{"formula": "Mg4GeBr4", "sg": "P-43m", "xc": "PBE+D3(BJ)", "remark": "doubtful", "lowest optical phonon at the zone centre (negative if imaginary) [cm⁻¹]": -89.01}